Calculated properties

Formula	Symmetry	Case	Functional	Remark	Result
β-Si₃N₄	#176	Nᵢ center, net magnetization 1 μB (q = +2), 0 μB (q = +1)	DFT-HSE06	-	mass-weighted displacement ΔQ between the charge states (+2/+1) 3.19 amu^½ Å; largest displacement of an atom between the charge states (+2/+1) 0.34 Å
elementary step CHCCHC* + * → CCHCC* + H* on Co(0001)	-	-	harmonic transition-state theory on r²SCAN+rVV10//rev-vdW-DF2	the same calculation in rev-vdW-DF2 missed its lab check on barriers; its magnetic state may differ from rev-vdW-DF2's	log10 of the forward rate constant in s⁻¹ (200 °C) 0.9; log10 of the forward rate constant in s⁻¹ (300 °C) 3.1; log10 of the forward rate constant in s⁻¹ (400 °C) 4.7; log10 of the backward rate constant in s⁻¹ (300 °C, per site at unit coverages) 4.4
pristine Ru(0001)	-	reaction [C6H17N2Si]* + Ru(tmm)(CO)3 → [C6H17N2Si]Ru(tmm)(CO)2* + CO (Ru(tmm)(CO)3 = tricarbonyl(trimethylenemethane)ruthenium) at a full inhibitor layer of bis(dimethylamino)dimethylsilane (bound by SiMe2(NMe2)2 → SiC6H17N2* + ½ H2; 1.9 per nm²), slab cell with a surface area of 1.57 nm²	optB88-vdW//r²SCAN+rVV10	not checked against measurements	reaction energy (from the separated reactants to the adsorbed products) 0.73 eV; reaction energy (from the separated reactants to the separated products) 0.77 eV
mono-Cl-terminated Si(111), one Cl per top-layer Si	-	etch step (*Si)3SiCl + Cl2(g) → (*Si)2SiCl2 + *SiCl (Cl2 breaking the Si-Si back bond), A = 1.15 nm² per surface cell	RPBE//r²SCAN+rVV10	not checked against measurements	adsorption energy before reaction (negative if bound) 0.11 eV
polar orthorhombic (Pca21) Hf0.5Zr0.5O2 with Ni on 6.25% of the cation sites and compensating vacancies on 3.12% of the O sites	-	stress-free, one quasi-random Hf15Zr15Ni2O62 cell, uniform polarization reversal with oxygen crossing the cation planes, through Pbcm	DFT-PBEsol	not checked against measurements	switching barrier 161.9 meV per formula unit; energy of the reversed state relative to the start, with the dopants left in place 25.1 meV per formula unit; spontaneous polarization (half the charge switched along c) 69.7 μC/cm²
O2 adsorbed on bare rutile SnO2(110)	-	coverage 0.78 per nm², intact	RPBE-D3//r²SCAN+rVV10	not checked against measurements; depends on the slab's thickness	adsorption energy (negative if bound) -0.13 eV
WZ Al₀.₆₇Sc₀.₃₃N(0001) between N-terminated WN(0001) plates with no voltage across them	-	monodomain layer 8 cation planes thick, lower-fraction cation ordered into zigzag chains, abrupt junctions, WN (NiAs prototype) strained to be commensurate with the layer	PBEsol on r²SCAN+rVV10 geometries	the same calculation in r2SCAN+rVV10 missed its lab check; an electrode reconstructed; a band edge is near the Fermi level in r2SCAN+rVV10, so carriers may spill into the film; includes any change in the interface's bonding	change in the electron barrier on polarization switching (pointing away from the electrode minus toward it) -0.36 eV
Hf in place of one Ni atom 2.1 Å below the Al/Ni-terminated NiAl(110) surface	-	-	r²SCAN+rVV10 on rescaled rev-vdW-DF2 geometries	the same calculation in rev-vdW-DF2 missed its lab check on pure metals	substitution energy (Hf taken from solid Hf, Ni returned to ferromagnetic solid Ni) 2.07 eV; segregation energy (from the like site 4.2 Å deep, negative if this site is favored) -0.64 eV
pseudomorphic V/Ni(110)	-	-	DFT-PBEsol	the same calculation in r2SCAN+rVV10 missed its lab check on wetting; the program warned about an electronic state	energy per atom to add monolayer 1 from the unstrained bulk metal (negative if it wets) -0.05 eV; energy per atom to add monolayer 2 from the unstrained bulk metal 0.12 eV; energy per atom to add monolayer 3 from the unstrained bulk metal 0.19 eV; change in surface energy from the first monolayer, against the bulk metal -0.09 J/m²; binding energy per atom of the first monolayer against free atoms (positive if bound) 6.02 eV; energy per atom to bury the first monolayer under the substrate's top layer -0.45 eV
Σ73 (11 5 0)[001] symmetric tilt grain boundary in bcc Mo	-	-	DFT-PBEsol	the same calculation in r2SCAN missed its lab check	grain boundary energy 2.246 J/m²
the gas-phase dissociative electron attachment e⁻ + AlH2(OtBu) → AlH2⁻ + OtBu	-	-	B2GP-PLYP-D3(BJ)//ωB97X-D3(BJ)	not checked against measurements	thermochemical threshold energy at 0 K 4.13 eV
Mo_Hf substitutional defect in amorphous Hf₄₁Si₁₁N₄₈	-	site-averaged	DFT-r2SCAN	not checked against measurements; a learned potential made the glass; the electronic state varies in some hops; sites were chosen for an easy hop of the host's atom	barrier to hop into a neighbouring Hf vacancy 1.47 eV